First-principles data

| compound | symmetry | system | functional | remark | result | experiment |
|---|---|---|---|---|---|---|
| Zn3InAlSe6 | R3 | - | r²SCAN and r²SCAN+rVV10 | - | electronic part of the relative permittivity (ε_el) 6.25; vibrational part of the static dielectric constant 3.19; real part of the refractive index 2.50; birefringence Δn 0.032; sub-bandgap reflectance 0.184; electronic contribution to the polarizability 40.6 Å³ per formula unit | - |
| La3AlS6 | Cmc21 | n-type conduction | r²SCAN+SOC | - | maximum power factor divided by relaxation time at 300 K 6.6 ×10¹⁰ W/(m K² s); maximum power factor divided by relaxation time at 600 K 13 ×10¹⁰ W/(m K² s); maximum power factor divided by relaxation time at 900 K 15 ×10¹⁰ W/(m K² s) | - |
| TaNbPt2 | Cmmm | - | PBEsol+SOC | - | electrical resistivity along the a axis at 300 K 11 μΩ cm; electrical resistivity along the b axis at 300 K 11 μΩ cm; resistivity ρ_c at T = 300 K 10 μΩ cm | - |
| CdZnTe2 | Cm | - | r²SCAN and r²SCAN+rVV10 | signs depend on the cell's orientation | r11^ion -0.42 pm/V; r42^ion 0.51 pm/V; r23^ion 0.25 pm/V; r31^ion 0.27 pm/V; r53^ion 0.21 pm/V; r33^ion -0.22 pm/V | - |
| BaAl2Te2Se2 | Cccm | holes | r²SCAN+SOC | - | Seebeck coefficient α for a doping density of 1e+18/cm³ at 300 K 521 μV/K; Seebeck coefficient α for a doping density of 1e+19/cm³ at 300 K 325 μV/K; Seebeck coefficient α for a doping density of 1e+20/cm³ at 300 K 145 μV/K; Seebeck coefficient α for a doping density of 1e+21/cm³ at 300 K 30 μV/K | - |
| In3GaN4 | Cm | hole transport | HSE06+SOC | - | Seebeck coefficient α for a doping density of 1e+18/cm³ at 300 K 526 μV/K; Seebeck coefficient α for a doping density of 1e+19/cm³ at 300 K 332 μV/K; Seebeck coefficient α for a doping density of 1e+20/cm³ at 300 K 172 μV/K; Seebeck coefficient α for a doping density of 1e+21/cm³ at 300 K 84 μV/K | - |
| defect chalcopyrite zinc indium selenide | - | hole transport | HSE06+SOC | - | maximum S²σ/τ at 600 K for abs(S) ≥ 100 μV/K 27 ×10¹⁰ W/(m K² s) | - |
| Sr3ErRhO6 | R-3c | - | r2SCAN | - | position of the strongest infrared absorption band 401 cm^-1; intensity of the strongest IR band 1314 km/mol; total integrated IR intensity 6384 km/mol; largest ω_LO among the polar modes 604 cm^-1 | - |
| Ag2InAsS4 | P1 | - | r2SCAN | - | maximum thickness-shear electromechanical coupling coefficient k² 42.2 %; thin-film piezo coefficient e31f (max.) 1.72 C m⁻²; largest energy harvesting figure of merit e_31,f²/ε 13.0 GPa | - |
| SrCa3Te4 | Cmmm | - | r²SCAN+SOC | - | Seebeck tensor component S_aa at 900 K without doping -235 μV/K; undoped b-axis Seebeck coefficient at 900 K -242 μV/K; Seebeck coefficient S_c of the undoped material at 900 K -235 μV/K | - |
| CsSm2CuSe4 | Cmcm | - | r2SCAN | - | 1D RMS atomic displacement (Cu, 0 K) 5.3 pm; 1D RMS atomic displacement (Cu, 300 K) 12.7 pm; 1D RMS atomic displacement (Se, 0 K) 4.3 pm; 1D RMS atomic displacement (Se, 300 K) 10.0 pm; 1D RMS atomic displacement (Cs, 0 K) 4.4 pm; 1D RMS atomic displacement (Cs, 300 K) 11.8 pm | - |
| Ba2MnZrSe5 | Cmc21 | temp. 300 K | r²SCAN+rVV10 | - | a-axis κ_ph within one 100 nm crystallite 1.7 W/(m·K); lattice thermal conductivity along the b axis within a single 100 nm grain 0.60 W/(m·K); lattice thermal conductivity along the c axis within a single 100 nm grain 0.70 W/(m·K) | - |
| SnVO(PO4) | P-1 | temp. 600 K | r²SCAN+U | - | κ_L,a 1.6 W/(m·K); b-axis lattice thermal conductivity 1.6 W/(m·K); κ_L along c 1.4 W/(m·K) | - |
| Y4Zr3O12 | P1 | - | r2SCAN | - | Y phonon band center 196 cm^-1; Zr phonon band center 218 cm^-1; O phonon band center 422 cm^-1 | - |
| gadolinium tungstate | Pbcn | - | r2SCAN | - | F_vib(50 K) 65 meV per atom; F_vib(100 K) 61 meV per atom; F_vib(200 K) 45 meV per atom; F_vib(298 K) 21 meV per atom; F_vib(600 K) -88 meV per atom; F_vib(1000 K) -287 meV per atom | - |
| InAlN2 | I-42d | temp. 300 K | r2SCAN | - | 50% thermal conductivity accumulation frequency 70 cm^-1; 90% thermal conductivity accumulation frequency 133 cm^-1 | - |
| Ba5Ta2O10 | Cmc21 | - | r2SCAN | has imaginary modes | phonon ω_min (imaginary modes negative) -75 cm^-1; phonon cut-off frequency ν_max 802 cm^-1 | - |
| potassium diuranate | P21/c | hole transport | r²SCAN+SOC | - | Seebeck coefficient α for a doping density of 1e+18/cm³ at 300 K 630 μV/K; Seebeck coefficient α for a doping density of 1e+19/cm³ at 300 K 432 μV/K; Seebeck coefficient α for a doping density of 1e+20/cm³ at 300 K 239 μV/K; Seebeck coefficient α for a doping density of 1e+21/cm³ at 300 K 80 μV/K | - |
| HgCd4Se5 | R3m | - | r²SCAN+SOC | The undoped crystal's own electrons and holes change the coefficient by 10 μV/K or more up to 10¹⁸ per cm³ at 600 K and up to 10¹⁹ at 900 K, and the second set's often at heavier doping and lower temperature too. Those values, of which some even have their sign reversed, hang on the gap, and on giving electrons and holes the same relaxation time. r2SCAN usually makes a gap too narrow. HSE06 gives these bands a gap of 0.86 eV | intrinsic a-axis conductivity normalised by the relaxation time τ at 300 K 0.00036 ×10¹⁸ per Ω m s; intrinsic a-axis conductivity normalised by the relaxation time τ at 600 K 0.058 ×10¹⁸ per Ω m s; intrinsic a-axis conductivity normalised by the relaxation time τ at 900 K 0.38 ×10¹⁸ per Ω m s; undoped electrical conductivity over relaxation time along the c axis at 300 K 0.00026 ×10¹⁸ per Ω m s; undoped electrical conductivity over relaxation time along the c axis at 600 K 0.043 ×10¹⁸ per Ω m s; undoped electrical conductivity over relaxation time along the c axis at 900 K 0.28 ×10¹⁸ per Ω m s | - |
| Bi3TaO7 | P-1 | - | r2SCAN | - | average energy of the polar longitudinal-optic modes 57 meV | - |
| CoCl2·2H2O | C2/m | - | r²SCAN+U+rVV10 | - | distance to the convex hull 2 meV per atom; ρ 2.59 g/cm3 | density 2.477 g/cm³ (298 K, specific gravity 25/25 C) |
| cubic scandium sesquioxide | Ia-3 | temp. 600 K | r2SCAN | - | third- to second-order force ratio F_3/F_2 in percent at classical thermal displacements 19; % of heat-carrying phonon scattering from 4ph processes 4; coherences' conductivity κ_C as a percentage of total lattice thermal conductivity 22 | - |
| CaLaFeTiO6 | Pc | - | HSE06 | - | electronic part of the relative permittivity (ε_el) 5.07; real part of the refractive index 2.25; birefringence Δn 0.011; sub-bandgap reflectance 0.148; electronic contribution to the polarizability 16.2 Å³ per formula unit | - |
| MnRhAs | P-62m | - | r2SCAN | - | percent a-axis strain at 1% volumetric strain 0.29; % change in c per 1% change in cell volume 0.41 | - |